Calculated properties

formula, symmetry, system, theory, remark, result
tetragonal CaYSn₂, "P4/mmm, no. 123", "Ge_Sn defect, on 1 of 16 sublattice sites", r2SCAN+D3(BJ)-ATM+SOC, -, D(E) averaged from about 0.4 eV below to about 0.4 eV above E_F 0.554 states/eV per atom
InAl5N3P3, P3m1, "neutral N interstitial, 48-atom cell", PBEsol, -, D(E) averaged from about 0.4 eV below to about 0.4 eV above E_F 0.140 states/eV per atom
Zr3Pd3Zn2Al, Cm, "Ga substituting for Zn, 1 in 12", r²SCAN, -, D(E) averaged from about 0.4 eV below to about 0.4 eV above E_F 0.608 states/eV per atom
trigonal Ga₄Al₂N₅As, "P3m1, no. 156", -, HSE06, -, D(E) averaged from about 0.4 eV below to about 0.4 eV above E_F 0.067 states/eV per atom
HfZrTaSe6, P3m1, -, mBEEF, -, D(E) averaged from about 0.4 eV below to about 0.4 eV above E_F 0.265 states/eV per atom
trigonal W₂TiMoS₈, "P3m1, no. 156", "neutral W_Ti defect, 48-atom simulation cell", rVV10, -, D(E) averaged from about 0.4 eV below to about 0.4 eV above E_F 0.185 states/eV per atom
Ba6Ag5Ga, C2/m, "Zn substituting for Ag (site 3 of 3), 1 in 10", PBEsol, -, D(E) averaged from about 0.4 eV below to about 0.4 eV above E_F 0.779 states/eV per atom
TaNi4Cu, F-43m, "neutral C interstitial, 24-atom cell", r²SCAN, -, D(E) averaged from about 0.4 eV below to about 0.4 eV above E_F 0.654 states/eV per atom
Pt2Pd6AsP, Cm, -, r²SCAN, -, "D(E) averaged from about 0.4 eV below to about 0.4 eV above E_F 0.466 states/eV per atom; energy of mixing ΔE_mix (reference states: PtPd₃P and PtPd₃As, both in space group C2/m) 4.511 meV/atom"
trigonal Sb₄AsTe₇, "P3̄m1, no. 164", -, r2SCAN-L, -, D(E) averaged from about 0.4 eV below to about 0.4 eV above E_F 0.390 states/eV per atom
Co4InO8, F-43m, -, r2SCAN+rVV10, -, D(E) averaged from about 0.4 eV below to about 0.4 eV above E_F 0.742 states/eV per atom; electron spin polarization in an energy window around E_F -44.06 %; highest spin magnetic moment among all atomic sites 0.181 μB
monoclinic La₃Ag₃Zn₈, "C2/m, no. 12", -, r²SCAN, -, D(E) averaged from about 0.4 eV below to about 0.4 eV above E_F 0.534 states/eV per atom
trigonal Pt₂Al₃, "P3̄m1, no. 164", "neutral Pt_Al defect (11-fold site), 45-atom simulation cell", LDA, -, D(E) averaged from about 0.4 eV below to about 0.4 eV above E_F 0.237 states/eV per atom
LaZnGa3, I4mm, "Li substituting for Ga (5-fold site), 1 in 15", r2SCAN+SOC, -, D(E) averaged from about 0.4 eV below to about 0.4 eV above E_F 0.283 states/eV per atom
triclinic PdAgF₆, "P1̄, no. 2", "Cl_F defect (site 1 of 6), on 1 of 36 sublattice sites", HISS, "doubtful: the average over energy may be far from the value at the Fermi level itself, and can even change the other way", D(E) averaged from about 0.4 eV below to about 0.4 eV above E_F 0.333 states/eV per atom
YCu6Ga6, C2/m, -, SOGGA11, -, D(E) averaged from about 0.4 eV below to about 0.4 eV above E_F 0.260 states/eV per atom
CaNiGa6, P4/mmm, "Cd substituting for Ga (5-fold site), 1 in 24", r2SCAN+rVV10, "doubtful: the average over energy may be far from the value at the Fermi level itself, and can even change the other way", D(E) averaged from about 0.4 eV below to about 0.4 eV above E_F 0.265 states/eV per atom
hexagonal MgTi₅, "P6̄m2, no. 187", "neutral V_Ti defect (site 3 of 3), 24-atom simulation cell", HSE06, -, D(E) averaged from about 0.4 eV below to about 0.4 eV above E_F 0.712 states/eV per atom
monoclinic Ge₅Si₂C, "Pm, no. 6", "Sb_Ge defect (site 3 of 5), on 1 of 20 sublattice sites", HISS, -, D(E) averaged from about 0.4 eV below to about 0.4 eV above E_F 0.059 states/eV per atom
Ta2WSe4Te2, P3m1, "I substituting for Se (site 2 of 4), 1 in 16", v2-sregTM, "doubtful: the cells may differ in a second way, such as a distortion that only some of them made, so their differences needn't come from the stated change", D(E) averaged from about 0.4 eV below to about 0.4 eV above E_F 0.440 states/eV per atom
tetragonal BaRu₂AsP, "I4mm, no. 107", "Pb_As defect, on 1 of 5 sublattice sites", r2SCAN+rVV10, -, D(E) averaged from about 0.4 eV below to about 0.4 eV above E_F 0.377 states/eV per atom
orthorhombic SrMg₂Au, "Cmcm, no. 63", -, SOGGA11, -, D(E) averaged from about 0.4 eV below to about 0.4 eV above E_F 0.555 states/eV per atom
hexagonal Ag₆InSb, "P6̄m2, no. 187", -, HSE06, -, D(E) averaged from about 0.4 eV below to about 0.4 eV above E_F 0.225 states/eV per atom
monoclinic Ti₄Ni₄Ge₃Si₅, "Pm, no. 6", "Pt_Ni defect (site 1 of 4), on 1 of 8 sublattice sites", HSE06, -, D(E) averaged from about 0.4 eV below to about 0.4 eV above E_F 0.399 states/eV per atom